Computed values

orthorhombic PbAg$_{2}$Te$_{3}$ (Imm2) / SOGGA / volume 32.9 Å³ per atom
rhombohedral MgSrSe$_{2}$ (R3m) / DFT (PBEsol) / formation energy -1.57 eV per atom
trigonal GaZn$_{2}$Sc$_{3}$ (P$\bar{3}$m1), +1.6% (0001) biaxial strain, out-of-plane dimension fixed / DFT (PBEsol) / density of states within about 0.2 eV of the Fermi level 0.810 states/eV per atom / energy relative to the unstrained cell 6.163 meV/atom / mean in-plane stress, positive in tension 3.319 GPa
tetragonal Rb$_{2}$Mg$_{2}$AsBi (P4mm) / DFT-LDA / formation energy -0.61 eV per atom
orthorhombic RbAs (Cmcm) / TASK (remark: doubtful: the k-mesh, or the interpolation on it, may be too coarse) / mean Fermi velocity 3.826 10⁵ m/s
SrPt5 (P6/mmm), +1.2% biaxial strain in the (10-10) plane / CHGNet 0.3.0 (machine-learned potential) (remark: without LO-TO splitting) / highest zone-center phonon frequency 170 cm⁻¹
tetragonal Al$_{2}$Ru$_{3}$TaTi$_{4}$ (P4mm) / MACE-MPA-0 (machine-learned potential) / formation energy -0.50 eV per atom
trigonal Lu$_{2}$SSeH$_{2}$ (P$\bar{3}$m1) / WC / hole mass (harmonic mean over directions) 0.199 m_e